{"formula": "cubic RhPdYMg", "sg": "F4̄3m, no. 216", "xc": "DFT (r2SCAN)", "D_calc [g/cm³]": 7.389, "average distance from each atom to its closest neighbor [angstrom]": 2.866, "unit cell dimension a [angstrom]": 6.619, "mean Rh-site bond distance (CN = 8) [angstrom]": 2.866}
{"formula": "tetragonal Al₂RhTi", "sg": "P4mm, no. 99", "xc": "RPA@r²SCAN", "formation enthalpy [eV atom⁻¹]": -0.58}
{"formula": "tetragonal RuBaN", "sg": "P4₂/mmc, no. 131", "xc": "MACE-MPA-0 (machine-learned potential)", "isotropic shear modulus μ (Hill approximation) [GPa]": 24.65, "modulus of elasticity (Hill average) [GPa]": 65.17, "elastic constant C11 [GPa]": 161.4, "elastic constant C12 [GPa]": 33.19, "elastic constant C13 [GPa]": 33.95, "elastic constant C33 [GPa]": 68.17}
{"formula": "L10 MnNi", "sg": "P4/mmm", "xc": "AM05", "magnetic moment [μB/atom]": 0.00}